harmonic transition-state theory on optB88-vdW//rev-vdW-DF2 run on reaction Mo(PhEt)2* → Mo(PhEt)* + PhEt* on Mo(110) precovered with 9.1 O per nm², 1.75 nm² cell, PhEt: ethylbenzene (remark: the same calculation in rev-vdW-DF2 missed its lab check on clean surfaces' barriers; the path may rise further; any barrier to entering the layer is left out; only an estimate, as no saddle converged; may be too fast, as any rise to the separated fragments isn't counted) finished: log₁₀ of the reaction probability per gas-surface collision at 300 °C, without blocking by the layer = 0.0
harmonic transition-state theory on optB88-vdW//rev-vdW-DF2 run on dissociation of adsorbed HCOOH into adsorbed HCOO and H on CH2CHCH2-precovered Ru(0001) (2.9 CH2CHCH2 per nm²), 1.02 nm² surface supercell (remark: the same calculation in rev-vdW-DF2 missed its lab check on clean surfaces' barriers; any barrier to entering the layer is left out) finished: log₁₀ of the reaction probability per gas-surface collision at 300 °C, without blocking by the layer = 0.0
harmonic transition-state theory on RPBE//rev-vdW-DF2 run on the reaction Ir(acac)3* → Ir(acac)2* + acac* on Ir(211) precovered with 5.5 CH3 per nm², 1.82 nm² cell, acac: acetylacetonate (remark: may be too fast, as any rise to the separated fragments isn't counted) finished: log₁₀ of the reaction probability per gas-surface collision at 300 °C, without blocking by the layer = -62.2
harmonic transition-state theory on optB88-vdW//rev-vdW-DF2 run on the reaction H2O2* → OOH* + H* on Rh(111) precovered with 2.5 Me-amd per nm², 1.57 nm² cell, Me-amd: N,N'-dimethylacetamidinate (remark: the same calculation in rev-vdW-DF2 missed its lab check on clean surfaces' barriers; any barrier to entering the layer is left out; may be too fast, as any rise to the separated fragments isn't counted; a reactant or product has no intact minimum) finished: log₁₀ of the reaction probability per gas-surface collision at 300 °C, without blocking by the layer = 0.0
harmonic transition-state theory on rev-vdW-DF2 run on WF6(ads) → WF5(ads) + F(ads) on Si-terminated tetragonal WSi2(112), N(CH3)2-precovered at 3.2 nm⁻², 1.24 nm² surface supercell (remark: this method missed its lab check on clean surfaces' barriers; any barrier to entering the layer is left out; may be too fast, as any rise to the separated fragments isn't counted) finished: log₁₀ of the reaction probability per gas-surface collision at 300 °C, without blocking by the layer = 0.0
harmonic transition-state theory on rev-vdW-DF2 run on SiH3N(CH3)2* → SiH2N(CH3)2* + H* over RuSi(110) in the CsCl structure type, Ru/Si-terminated, carrying 2.1 TMM/nm², 0.97 nm² cell, tmm: trimethylenemethane (remark: this method missed its lab check on clean surfaces' barriers; may be too fast, as any rise to the separated fragments isn't counted) finished: log₁₀ of the reaction probability per gas-surface collision at 300 °C, without blocking by the layer = 0.0
harmonic transition-state theory on optB88-vdW//rev-vdW-DF2 run on the reaction NbH3Cp2* → NbH2Cp2* + H* on Si-terminated NbSi2(10-12) precovered with 4.9 I per nm², 2.05 nm² cell (remark: the same calculation in rev-vdW-DF2 missed its lab check on clean surfaces' barriers; the surface itself rearranges; any barrier to entering the layer is left out; may be too fast, as any rise to the separated fragments isn't counted) finished: log₁₀ of the reaction probability per gas-surface collision at 300 °C, without blocking by the layer = -0.3
harmonic transition-state theory on r2SCAN+rVV10//rev-vdW-DF2 run on the reaction Al(C2H5)3* → Al(C2H5)2* + C2H5* on Al/Ir-terminated IrAl(110) precovered with 6.8 Cl per nm², 1.02 nm² cell (remark: the same calculation in rev-vdW-DF2 missed its lab check on clean surfaces' barriers; any barrier to entering the layer is left out; the saddle is mainly another motion than the bond's breaking; may be too fast, as any rise to the separated fragments isn't counted) finished: log₁₀ of the reaction probability per gas-surface collision at 300 °C, without blocking by the layer = 0.0